Calculated properties

Formula & Space group & System & Theory & Remark & Electron band mass [m_0] \\
\hline
Cd$_3$Hg$_2$STe$_4$ & R3m & - & EV93 & - & 0.05 \\
CaLi4AsP & P2/m & - & PBEsol & doubtful & 0.41 \\
Ti$_4$Ni$_3$PtGe$_4$ & P$\bar{4}$3m & - & HISS & - & 0.55 \\
Cs2ThI4Br2 & I4/mmm & - & HSE06 & - & 0.98 \\
Mg$_3$ZnSeS$_2$Te & Pmm2 & - & PBEsol & - & 0.21 \\
lead iron tantalate & I4/m & - & r²SCAN+rVV10 & not the ground state; doubtful & 0.96 \\
SiGeSb2Se6 & R3 & - & HSE06+D3(BJ) & - & 0.14 \\
Li2AcBS4 & I-42m & - & HSE06 & - & 0.43 \\
As2OSeS & C2/m & - & SOGGA & - & 0.37 \\
Ta2VO6 & P-31m & - & r²SCAN & doubtful & 1.20 \\
CsRbMgFeH$_6$ & P3m1 & - & r²SCAN & doubtful & 1.08 \\
AsSeCl & P6$_3$mc & - & HISS & - & 0.29 \\
Sr$_2$ZnO$_2$I$_2$ & I4/mmm & two-dimensional crystal, 3L & HISS+SOC & - & 0.38 \\
YHBrI & P-3m1 & - & HISS+SOC & doubtful: differences from other cells or methods may come from unequal k-meshes, smearings or other settings & 0.82 \\
Ge$_2$SnF$_8$ & C2/m & - & optB88-vdW & - & 1.23 \\
Hf$_2$Pt$_2$AlSb & I$\bar{4}$2d & - & r²SCAN & - & 0.74 \\
ZrSSe & Pmn2$_1$ & - & rVV10 & - & 1.05 \\
AgAl$_3$P$_2$Te$_2$ & P$\bar{4}$m2 & - & r²SCAN & - & 0.41 \\
MgS$_2$C$_2$O$_6$F$_6$ & R$\bar{3}$ & two-dimensional crystal, 1-layer slab & vdW-DF2 & - & 0.70 \\
Hg$_2$Zn$_3$CdS$_2$Se$_4$ & P1 & - & r²SCAN & - & 0.09 \\
Na$_2$ScO$_6$I & R$\bar{3}$ & - & r²SCAN & - & 0.70 \\
In$_2$Si$_2$Te$_5$S & - & two-dimensional crystal & HSEsol & - & 0.36 \\
Zn3STe2 & Imm2 & - & PBEsol & - & 0.11 \\
Cd$_4$HgS$_4$Se & Cm & - & r²SCAN & - & 0.11 \\